Compound, Symmetry, Case, Method, Remark, Result
Mo, "Im-3m, no. 229", "randomly distributed Sn_Mo substitutional defects, N_defects/N_sites = 12.0/100", r²SCAN on PBEsol geometries, -, rough proportion of the projected density of states (PDOS) at the Fermi energy due to molybdenum 96 %; rough proportion of the projected density of states (PDOS) at the Fermi energy due to tin 4 %
the reactant complex of the gas-phase oxidative addition Pt(CH3)2 + HBr → PtH(CH3)2Br, -, singlet, ωB97M-V//ωB97X-D3(BJ), not checked against measurements, ΔH_298 with respect to the isolated reactants -40.4 kJ/mol
transition state of the gas-phase ligand exchange Rh(C2H4)2(acac) + GeH4 → RhH(C2H4)2 + GeH3OC(CH3)(CHC(CH3)(O)), -, "singlet path, step 1 of 2; acac: acetylacetonate", ωB97X-D3(BJ), -, distance between the Rh and O atoms whose bond is broken in the reaction 2.04 Å; Rh-O Mayer bond order (bond broken by the reaction) 0.78; distance between the Ge and H atoms whose bond is broken in the reaction 1.70 Å; Ge-H Mayer bond order (bond broken by the reaction) 0.52; Rh-H internuclear distance for the bond formed in going from reactants to products 1.67 Å; rhodium-hydrogen bond order from Mayer analysis for the bond that the reaction forms 0.43
pristine W(110), -, "band of the in-plane vibration of H bonded to three W (the lower in wavenumber of 2 such; 2 modes per cell) at the reacting site after the step aniline → NHPh* + H* (aniline dissociates at a bond to H), cell area 1.1 nm²", r²SCAN+rVV10, such values missed their lab check in r2SCAN+rVV10; the product may have lower forms, mean harmonic wavenumber weighted by IR intensity 588 cm-1; ν̃_harm with H replaced by ²H 497 cm-1
ordered Hf0.5Zr0.5O2, "Pc, no. 7", "interstitial H adjacent to a La atom occupying a Hf lattice site, polar orthorhombic phase, Hf and Zr in alternate (001) planes, charge -1, spin 1/2, about C1 symmetry, nucleus: O with 2 Zr at 2.11 to 2.30 Å and 2 Hf at 2.13 to 2.20 Å, 2.3 Å from the atom with the most spin", r²SCAN on HSE06 geometries, this charge is never the stable one, ¹⁷O C_Q -1.13 MHz; atomic spin population (Voronoi partitioning) 0.031 electrons
the gas-phase protolysis Cu(hfac)(vtms) + HI → Cu(vtms)I + Hhfac, -, "Hhfac: hexafluoroacetylacetone (enol), hfac: hexafluoroacetylacetonate, vtms: vinyltrimethylsilane, SiC5H12", ωB97X-D3(BJ), -, "ΔS‡ (298 K, 1 bar, singlet path, vs. separated reactants) -155.2 J/(mol K); zero-point energy of the singlet transition state relative to the separated reactants -1.8 kJ/mol"
"amorphous multicomponent oxide with In, Ga and Zn cations in a mole ratio of 10:1:1", -, "In atom (bonded to 5 O and 1 H; to 6 O without the defect; 2.17 Å from the defect) at an O vacancy holding two H (charge 0; as two H on metals; the missing O was bonded to 3 In and 1 Ga; nearest metals Ga at 1.8 Å, In at 2.3 Å, In at 2.4 Å, In at 2.5 Å and In at 3.6 Å)", r2SCAN, not checked against measurements; a learned potential made the glass; includes a lasting rearrangement of the glass; with the core hole its sign may differ, "initial-state contribution to the In 1s binding energy shift from the average over In atoms in the defect-free film 0.00 eV; In 1s BE shift (initial state only, same atom, defective minus pristine) 0.21 eV"
bilayer of GaSe-type Ga2SSe (Se-Ga-Ga-S from the bottom) on SnS2 in AbC AbbA stacking, -, "atomic planes listed from the bottom, A/B/C for anions, layers strained to share one in-plane unit cell", r²SCAN+rVV10, not checked against measurements, "E_VBM relative to the top-surface vacuum level, at k = Γ + 0.24(K − Γ) -6.297 eV; projected weight of the highest-energy valence band state on layer 1 from the bottom 7 %; projected weight of the highest-energy valence band state on layer 2 from the bottom 93 %; conduction band minimum at M relative to the top vacuum level -5.348 eV; layer 1 contribution to the CBM (layers counted from the bottom) 98 %; layer 2 contribution to the CBM (layers counted from the bottom) 2 %"
adsorbed Mn cluster of size n = 2 on Si(111) whose top Si atoms each carry one H, -, "minimum-energy geometry found, adsorbate–surface reaction allowed", PBEsol, "the same calculation in r2SCAN+rVV10 missed its lab check; an atom lies within the surface; includes the cost of raising sunken adatoms to the surface; it reacts with the surface, and a lower structure may well be missing; its magnetic state differs between methods", per-atom dissociation energy of the supported cluster into isolated adatoms -0.24 eV
2H-WSe2, P63/mmc, "O on Se's site next to P on Se's site, 2H polytype, at the measured lattice, charge 0, C1 symmetry, local vibrational mode: the 5th highest of 7, mainly a stretch of W-P", r2SCAN, -, vibrational frequency in the harmonic approximation 352 cm-1
"sphalerite-type GaN with Li and Hf occupying 12.5% and 25% of the cation sublattice, respectively", -, "stress-free, Ga30Hf12Li6N48 SQS supercell, one configuration", r2SCAN, not checked against measurements, unit-cell edge length a 4.626 Å
an extra Ar atom in amorphous Ta4N5, -, "in one cell, at the highest saddle of the easiest endless path, with nearby atoms Ta 2.41, N 2.42, N 2.46, N 2.46, Ta 2.47, N 2.49, N 2.60, N 2.65, Ta 2.79, Ta 2.85, Ta 2.88, Ta 3.06 Å away", r2SCAN, "a learned potential made the glass; no mode is imaginary here, as the unstable one also moves the host", "Ar vib. freq. (lowest of 3, fixed host) 193 cm-1; frequency of the second-lowest of the three argon vibrational modes with the host held fixed 356 cm-1; wavenumber of the highest of three localised argon modes in a rigid host 379 cm-1"
product complex of the gas-phase ligand exchange Ni(dmap)2 + SiH(CH3)3 → NiH(dmap) + Si(CH3)3(OCH(CH2N(CH3)2)(CH3)), -, singlet; dmap: 1-dimethylamino-2-propoxide, ωB97M-V//ωB97X-D3(BJ), not checked against measurements, ΔH_298 with respect to the isolated reactants -48.3 kJ/mol
one Ga atom on free-standing monolayer 1H-WSe2 with two neighbouring Se vacancies in the upper face, -, where it lands from above, r²SCAN+rVV10, this method missed its lab check, "signed height from the midplane of the layer, positive above 1.45 Å"
non-crystalline In-Zn oxide of metal composition In:Zn = 1:1, -, "O atom (bonded to 2 In and 2 Zn at 1.92 to 2.27 Å) (the higher in coupling of 2 such), quenched, defect-free, sample ID 7", r²SCAN with semicore states, such values missed their lab check; a learned potential made the glass, ¹⁷O quadrupolar coupling constant C_Q 2.04 MHz
bare β-Ga2O3(010), -, "surface O atom (bonded to 2 Ga, and to Mo of the adsorbate; 0.2 Å above the adsorbate-free surface's top heavy atom) beside reacted MoO2Cl2 (split into ClMoO2 (on Ga and O) and Cl (on Ga)), coverage 0.73 per nm²", PBEsol ΔSCF on r²SCAN+rVV10 geometries, "its lab check passed, but had no case like this; the surface is metastable, as it has a lower form; other products may be lower", "O 1s BE (vs. E_vac of the adsorbate-free surface, one-point calibration to experiment) 537.30 eV; O 1s relative binding energy (substrate line set to zero) 0.88 eV"
otherwise clean GaP(110), -, "reaction AsH3(g) + CH3* → AsH2* + CH4(g) (exchange with a surface group; the molecule's H atom bonds to the surface group's C atom, and the rest of the molecule stays on the surface) at a surface Ga atom, a neighbouring P bears H, 1.25 nm² cell", transition-state theory on RPBE//r²SCAN+rVV10, not checked against measurements, base-10 logarithm of the forward reaction rate (s⁻¹ per vacant site) for the gaseous reactant at 1 Torr and 400 °C -6.3; base-10 logarithm of the forward reaction rate (s⁻¹ per vacant site) for the gaseous reactant at 1 Torr and 550 °C -4.9; base-10 logarithm of the forward reaction rate (s⁻¹ per vacant site) for the gaseous reactant at 1 Torr and 700 °C -3.8
"amorphous multicomponent oxide with In, Ga and Zn cations in a mole ratio of 2:3:1", -, "O atom (bonded to 3 In and 1 Zn at 2.06 to 2.30 Å), quenched, defect-free, sample ID 8", r²SCAN with semicore states, such values missed their lab check; a learned potential made the glass, ¹⁷O quadrupolar coupling constant C_Q -2.43 MHz
"amorphous multicomponent oxide with In, Ga and Zn cations in a mole ratio of 1:2:1", -, "Ga atom (neighbours O at 1.79, 1.85, 1.85 and 2.00 Å; nearest metal Ga at 2.84 Å; 3.05 Å from the defect) at an O vacancy (charge +2; the missing O was bonded to 1 In and 2 Ga; nearest metals Ga at 2.0 Å, In at 2.4 Å, Ga at 3.0 Å, Ga at 3.1 Å and Ga at 3.2 Å)", LAK ΔSCF on r²SCAN geometries, "not checked against measurements; a learned potential made the glass; without the cell's charged background, about 0.2 eV higher per unit of positive charge", "E_B(Ga 2p) − ⟨E_B(Ga 2p, defect-free film)⟩ 0.22 eV"
baddeleyite (ZrO2), -, "interstitial C, spin-polarized, total moment 1 μB at charge state -3 and 0 μB at charge state -4, not the lowest-energy structure but a metastable one at charge state -3", r2SCAN, one charge is never the lowest (negative U); the same atoms are lower as another defect; such values missed their lab check, "reorganisation energy λ for q = -3, starting at the q = -4 equilibrium geometry 1.15 eV; Huang–Rhys factor in charge state -3, starting from the geometry of charge state -4 48; ħΩ (charge -3, -3/-4 configuration coordinate) 20 meV; reorganisation energy λ for q = -4, starting at the q = -3 equilibrium geometry 1.25 eV; Huang–Rhys factor in charge state -4, starting from the geometry of charge state -3 46; ħΩ (charge -4, -3/-4 configuration coordinate) 23 meV"
alpha-Al2O3, "R-3c, no. 167", "Zn atom occupying an Al lattice site adjacent to a Ca atom occupying an Al lattice site, charge -1, spin 1/2, about C1 symmetry, nucleus: Al with 6 O at 1.85 to 1.96 Å, 1.91 Å from the atom with the most spin", PBEsol on HSE06 geometries, -, quadrupole coupling constant C_Q(²⁷Al) 2.87 MHz; atomic spin population (Voronoi partitioning) 0.002 electrons
bixbyite In2O3, -, "Te atom occupying an O lattice site, total spin moment of 0 μB in the +4 charge state and 1 μB in the +3 charge state", r2SCAN, it has rearranged away from the named sites; one charge is never the lowest (negative U); the host also self-traps holes; such energies were too low in their lab check, vertical emission energy for radiative hole capture at charge state +3 0.13 eV
reaction of HCl with the titanium silicate model compound Ti(OH)3-OSi(OH)3 to break the Ti–O bond under aqueous conditions, -, "route starting with metal binding of the new group, in 1 M pre-associated etchant with 3 extra explicit solvent waters", ωB97M-V/SMD//B3LYP-D4, "this method missed its lab check; includes the metal's uptake of water; the metal may hold too few waters; forms with a further bridge, which can be much lower, were left out", "ΔG_RC relative to isolated reactants (T = 25 °C) -38.4 kJ/mol; TS2 free energy referenced to the free reactants (H-transfer step, T = 25 °C) 3.2 kJ/mol; G_rel of intermediate 2 after coordination of a new non-water ligand to the metal and before bond cleavage (25 °C, reference: separated reactants) -7.3 kJ/mol; Gibbs free energy of the product complex relative to the separated reactants at 25 °C -12.4 kJ/mol"
"sphalerite-type AlN with Zn and Ge occupying 25% and 25% of the cation sublattice, respectively", -, "stress-free, Al24Zn12Ge12N48 SQS supercell, one configuration", r²SCAN+rVV10, -, cell volume per cation 21.75 Å^3